hydroxyl-covered monoclinic HfO2(-111) with OH densities of 2.3 nm⁻² (terminal) and 2.3 nm⁻² (bridging), surface Hf atom (bonded to 6 O, and to O of the adsorbate; 1.6 Å below the adsorbate-free surface's top heavy atom) beside the adsorbed product of the step O-Hf(C5H5)(NMe2)2* + H2O → O-Hf(C5H5)(NMe2)(OH)* + HNMe2 (earlier: HfCp(NMe2)3 binds at O-H and loses NMe2 as HNMe2), adsorption density 0.76 nm⁻² by r2SCAN ΔSCF on r2SCAN+rVV10 geometries (remark: its lab check passed, but had no case like this; the product may have lower forms; less sure for a transition metal in a compound) -> Hf 4f7/2 core-level shift with respect to the substrate line 0.17 eV, Hf 4f7/2 XPS shift due to initial-state effects, measured from the substrate's own peak 0.04 eV, relaxation contribution to the Hf 4f7/2 chemical shift with respect to the substrate peak 0.13 eV